{"formula": "monoclinic Gd(C2H3O2)2(HCO2)·2H2O", "sg": "No. 11", "xc": "PBEsol, at the ground state's structure", "estimated energy separation from the Ce³⁺ 5d state to the conduction band minimum [eV]": 0.58}
{"formula": "Rb4Gd2MgHfO8", "sg": "Cmcm", "xc": "r²SCAN+U, at the ground state's structure", "estimated energy separation from the Ce³⁺ 5d state to the conduction band minimum [eV]": 0.25}
{"formula": "monoclinic Be2 La2 O5", "sg": "No. 15", "xc": "r²SCAN+U, at the ground state's structure", "estimated energy separation from the Ce³⁺ 5d state to the conduction band minimum [eV]": 0.32}
{"formula": "monoclinic Br6 Gd1 In1", "sg": "No. 5", "xc": "r²SCAN+U, at the ground state's structure", "estimated energy separation from the Ce³⁺ 5d state to the conduction band minimum [eV]": 0.05}
{"formula": "Ca3(BO3)2", "sg": "R-3c", "xc": "PBEsol, at the ground state's structure", "estimated energy separation from the Ce³⁺ 5d state to the conduction band minimum [eV]": 1.06}
{"formula": "tetragonal Al3 Hf2 La2 Na1 O12", "sg": "No. 142", "xc": "r²SCAN+U, at the ground state's structure", "estimated energy separation from the Ce³⁺ 5d state to the conduction band minimum [eV]": 0.52}
{"formula": "X1-La2SiO5", "xc": "PBEsol, at the ground state's structure", "estimated energy separation from the Ce³⁺ 5d state to the conduction band minimum [eV]": 0.43}
{"formula": "Cs2BaSrBr6", "sg": "P21/c", "xc": "PBEsol, at the ground state's structure", "estimated energy separation from the Ce³⁺ 5d state to the conduction band minimum [eV]": 1.49}